Crystal	Space group	System	Method	Remark	Result
gaseous ZnH(OSiMe3)	-	name: hydrido(trimethylsiloxo)zinc	ωB97X-D3(BJ)	-	Hirshfeld charge on the Zn atom 0.51 e; Hirshfeld charge on the lone H on the central Zn -0.14 e; Hirshfeld charge on the trimethylsiloxo ligand -0.37 e
wurtzite AlN with In on 8.33% of the cation sites	-	(0001) film at -2% biaxial strain, one quasi-random Al44In4N48 cell	DFT (r2SCAN)	not checked against measurements	lattice constant a 3.079 Å; lattice constant c 5.099 Å
two Sc atoms substituting for Ga, paired, at the 180° domain wall on (213̄0) in wurtzite GaN	-	array of kinks spaced 2.5 cells apart on an IDB*, wall moves as the kinks move, defect of charge 0 with its members at (0.333, 0.667, 0) and (-0.667, -0.333, 0) of the non-polar parent cell, wall area 87 Å²/defect	HSE06 on r2SCAN+rVV10 geometries	not checked against measurements	highest overall climb for the wall to pass the defect (easier direction) 1.242 eV; highest overall climb for the wall to pass the defect (harder direction) 1.242 eV; barrier for the same area of wall without the defect 1.137 eV
isolated Ge⁰–Lu⁰ atom pair	-	head-on impact, CM-frame energies, lowest electronic state obtained	scalar-relativistic PBE0	not checked against measurements	distance of closest approach (at 1000 eV) 0.660 Å; distance of closest approach (at 3000 eV) 0.4834 Å
a free-standing (011) film of 8 cation layers cut from polar orthorhombic (Pca21) HfO2	-	polar axis c, bare, faces named by its polarization as cut	r2SCAN+rVV10	not checked against measurements; the film left that phase as it relaxed, and what it became depends on the search	mean bond length in cation layer 1 (counted from the polarization's positive face) 2.104 Å; mean bond length in cation layer 2 (counted from the polarization's positive face) 2.128 Å; mean bond length in cation layer 3 (counted from the polarization's positive face) 2.109 Å; mean bond length in cation layer 4 (counted from the polarization's positive face) 2.116 Å; mean bond length in cation layer 5 (counted from the polarization's positive face) 2.116 Å; mean bond length in cation layer 6 (counted from the polarization's positive face) 2.109 Å
gaseous Hf(NCO)	-	name: (isocyanato)hafnium	B2GP-PLYP-D3(BJ)//ωB97X-D3(BJ)	not checked against measurements	vertical ionization energy 6.93 eV; adiabatic ionization energy 6.70 eV; vertical electron affinity 0.41 eV; adiabatic electron affinity 0.46 eV; anion vertical detachment energy 0.66 eV
Ir/Mo(110) (single adatom, 1.5% biaxial compression)	-	-	r2SCAN+rVV10	-	distance to the nearest Mo atom (at its lowest site) 2.42 Å; height above the clean surface's outermost atom (at its lowest site) 1.83 Å; Bader charge (at its lowest site) -0.85 e; magnitude of its Hirshfeld spin moment (at its lowest site) 0.00 μB
OH-terminated amorphous Al₂O₃ (7.2 OH nm⁻²)	-	O atom (in C2F3O2; bonded to C, and to Al of the surface) of reacted CF3COOH (split into C2F3O2 (on Al) and H (on O)), areal coverage of 0.90 per square nanometer	PBEsol ΔSCF on r2SCAN+rVV10 geometries	not checked against measurements; one small patch, and a learned potential made the glass; the surface is metastable, as it has a lower form; other products may be lower	core-level O 1s binding-energy shift (relative to O bonded to C in gaseous CF3COOH) -1.57 eV
Pt	Fm3̄m	free-standing (111) slab, 4.98 nm thick,, 22 monolayers, 300 K, transport along [101̄], projected onto atomic spheres	DFT-PBEsol	-	share of the ballistic conductance (layer 7 from the top) 4.5 %; share of the ballistic conductance (layer 8 from the top) 4.6 %; share of the ballistic conductance (layer 9 from the top) 4.5 %; share of the ballistic conductance (layer 10 from the top) 4.6 %; share of the ballistic conductance (layer 11 from the top) 4.6 %
surface reaction Ti(NH)F₃* + H* ⟶ Ti(NH)F₂* + HF* on the N/Ti-terminated TiN(100) slab	-	-	r2SCAN+rVV10//rev-vdW-DF2	the same calculation in rev-vdW-DF2 missed its lab check; freeing the products takes more than this barrier; only an estimate, as no saddle converged; a reactant or product has no intact minimum	activation barrier from the separately adsorbed reactants 2.01 eV
H interstitial near the amorphous HfO₂/amorphous InGa₃Zn₂O₈ interface	-	within amorphous InGa₃Zn₂O₈, 4.9 Å off interface 1, attached to 1 O in charge state q = +1, to 1 Ga and 1 Zn in charge state q = -1, electron chemical potential at the VBM of a-InGa₃Zn₂O₈, H₂ molecules as reference	DFT (r2SCAN)	one site in one model; its depth differs with its charge; not checked against measurements	formation energy (charge +1) -2.56 eV
formation of MoNCl₃* and HCl* from MoNCl₄* and H* on the (001) facet of β-Mo₂N terminated by both molybdenum and nitrogen	-	-	optB88-vdW//rev-vdW-DF2	the same calculation in rev-vdW-DF2 missed its lab check; the saddle is only one stage's, and another may be higher; DFT didn't follow the whole path; the saddle is mainly another motion than the bond's breaking	activation barrier from the separately adsorbed reactants 2.50 eV
scission of surface-bound CH₂C(C)CCHCHC into surface-bound CCHCHC and CH₂CC on Ru(0001)	-	-	rev-vdW-DF2	this method missed its lab check	activation barrier from the adsorbed reactant 0.71 eV
reaction TaCl₅(g) → TaCl₄(g) + Cl(g)	-	-	r2SCAN-D4//ωB97X-D3(BJ)	not checked against measurements	bond dissociation energy at 0 K 3.77 eV
heavily Sn-doped Si₃Ge (P-4m2) with 1.56% substitution on the Ge sublattice (1.9×10²⁰ cm⁻³)	-	ordered alloy supercell, periodic charge-neutral doping, pristine r2SCAN lattice constants, SOC not included	DFT (r2SCAN)	not checked against measurements	shift of the valence band edge on doping (aligned at the host's cores) 0.007 eV; spectral weight kept by the valence band edge 99 %; share of the valence band edge on Sn 1.0 %; shift of the conduction band edge on doping (aligned at the host's cores) -0.001 eV; spectral weight kept by the conduction band edge 100 %; share of the conduction band edge on Sn 0.8 %
dissociative electron attachment to gas-phase TiOBr₂ yielding TiOBr⁻ + Br	-	-	r2SCAN-D4//ωB97X-D3(BJ)	not checked against measurements	thermochemical threshold energy at 0 K 2.44 eV